{"formula": "W2Rh3Zn", "sg": "P4/mmm", "case": "neutral Zn vacancy, 24-atom cell", "xc": "r²SCAN+SOC", "density of states within about 0.4 eV of the Fermi level [states/eV per atom]": 0.656}
{"formula": "Zr4CN3", "sg": "P4/mmm", "case": "Ge_C center, 1 out of 4", "xc": "HISS", "density of states within about 0.4 eV of the Fermi level [states/eV per atom]": 0.246}
{"formula": "Ag2Pd9Sc", "sg": "P4/mmm", "case": "neutral V_Ag center, supercell of 24 atoms", "xc": "HSE12s", "density of states within about 0.4 eV of the Fermi level [states/eV per atom]": 0.598}
{"formula": "AuSc4Se3", "sg": "P2/c", "xc": "r²SCAN", "density of states within about 0.4 eV of the Fermi level [states/eV per atom]": 0.527}
{"formula": "BaAuZn2Ga", "sg": "Fmm2", "xc": "r²SCAN", "density of states within about 0.4 eV of the Fermi level [states/eV per atom]": 0.466}
{"formula": "PtLaMg2", "sg": "Cmcm", "case": "Li_Mg center, 1 out of 12", "xc": "r²SCAN", "density of states within about 0.4 eV of the Fermi level [states/eV per atom]": 0.546}
{"formula": "Ga2Rh5Ge", "sg": "Pbam", "case": "neutral V_Ga center, supercell of 32 atoms", "xc": "HSEsol", "density of states within about 0.4 eV of the Fermi level [states/eV per atom]": 0.423}
{"formula": "Cu5Sc", "sg": "F-43m", "xc": "HSE12s", "density of states within about 0.4 eV of the Fermi level [states/eV per atom]": 0.422}
{"formula": "PdPtTiMg", "sg": "F-43m", "case": "neutral Pt_Pd center, supercell of 32 atoms", "xc": "r²SCAN+rVV10+SOC", "density of states within about 0.4 eV of the Fermi level [states/eV per atom]": 0.699}
{"formula": "Sc2PAs", "sg": "P4/mmm", "case": "Sb_As center, 1 out of 8", "xc": "r²SCAN+rVV10", "density of states within about 0.4 eV of the Fermi level [states/eV per atom]": 0.114}
{"formula": "SnInMg14", "sg": "P4/mmm", "xc": "mBEEF", "density of states within about 0.4 eV of the Fermi level [states/eV per atom]": 0.406}
{"formula": "Au4Ti", "sg": "C2/m", "case": "Pb_Au center, 1 out of 24", "xc": "HSE", "density of states within about 0.4 eV of the Fermi level [states/eV per atom]": 0.472}